DFT results

PBEsol predicts that a 6-atom Au cluster on Rh(111) (lowest flat-lying form) has a r_min(Au-Au) within the cluster of 2.74 Å, a shortest interatomic distance to Rh in the surface of 2.65 Å, a net Bader charge of the cluster of -0.61 e, a Hirshfeld-partitioned net spin moment on the supported cluster of 0.0 μB and a cluster adhesion energy referenced to the unrelaxed gas-phase cluster in its supported shape (positive means bound) of 9.47 eV.
r2SCAN-D4//ωB97X-D3(BJ) gives the gas-phase ion-pair formation e⁻ + MoCl4(NEt2) → MoCl4⁻ + NEt2⁺ (rearranged) + e⁻ (remark: not checked against measurements) a reaction threshold energy from thermochemistry at 0 K of 4.56 eV.
r2SCAN+rVV10 gives the ligand transfer F* + HBr → Br* + HF, which hands Br to a top Zn atom (originally bonded to 4 F and 1 O) on fluorinated wurtzite ZnO(10-10), with 11.9 F per nm² (1.34 nm² cell) (remark: the saddle covers only a later part of the step; the surface is metastable, as it has a lower form) a q_Bader(Zn, reacting atom) at the TS of 1.43 e, a q_Bader(F, reacting atom) at the TS of -0.76 e, a q_Bader(H, reacting atom) at the TS of 0.70 e and a q_Bader(Br, reacting atom) at the TS of -0.59 e.
RPBE//r2SCAN+rVV10 predicts that the reaction Mo(C6H6)2 → C12H11Mo* + H* (by C-H scission) on clean Ru(0001) (in-plane cell area 1.01 nm²) (remark: r2SCAN+rVV10 missed its lab check on barriers; a structure isn't fully relaxed; crowded by its periodic images) has a transition-state level, with the zero of energy at the separated reactants of -0.13 eV.
RPBE//r2SCAN+rVV10 predicts that the etch step (*N)2(*NH)Si(CH3) + H2O(g) → (*N)2Si(CH3)(OH)···*NH2 (H2O adding across the Si-N back bond (to *NH)) on β-Si3N4(0001) with 6.0 × 10¹⁴ NH2/cm² and 6.0 × 10¹⁴ NH/cm² (A_cell = 1.50 nm²) (remark: not checked against measurements) has an adsorption energy of the pre-reaction complex (negative if exothermic) of -0.07 eV and a ΔE_rxn from isolated reactants to product of 1.89 eV.
PBEsol ΔSCF on r2SCAN+rVV10 geometries gives a surface Al atom (bonded to 4 O, and to O of the adsorbate; 1.8 Å below the adsorbate-free surface's top heavy atom) beside reacted CF3COOH (split into C2F3O2 (on Al) and H (on O)) on amorphous Al2O3 with 7.2 OH per nm² (coverage 0.90 per nm²) (remark: its lab check passed, but had no case like this; one small patch, and a learned potential made the glass; the surface is metastable, as it has a lower form; other products may be lower) a binding energy offset of the aluminum 2p3/2 photoemission peak from the substrate's own peak of 0.48 eV.
HSE06 gives the point defect Si(Hf) in ferroelectric orthorhombic HfO2 (charge +1, spin 1/2, about C1 symmetry, nucleus: O with 1 Si at 1.87 Å and 2 Hf at 2.10 to 2.23 Å, 2.23 Å from the atom with the most spin) (remark: the electron may be partly the host's own) a ¹⁷O A_iso of -49.4 MHz, a uniaxial hyperfine constant b of the oxygen-17 nucleus (A∥ = a + 2b) of -40.9 MHz, a C_Q(¹⁷O) of -3.20 MHz, an asymmetry of the EFG tensor of 0.58, a ∫(ρ↑ − ρ↓) dV over the atom's Voronoi cell of 0.241 electrons and a l = 0 projected spin population in the atom's PAW sphere of 0.008 electrons.
r2SCAN predicts that wurtzite AlN in which Be replaces 4.17% of the cations and O replaces 4.17% of the anions (unstressed, one Al46Be2N46O2 SQS, +P to −P along the lowest unconstrained path located, 48 f.u. switched) (remark: not checked against measurements) has a ferroelectric switching energy barrier of 88.2 meV per formula unit.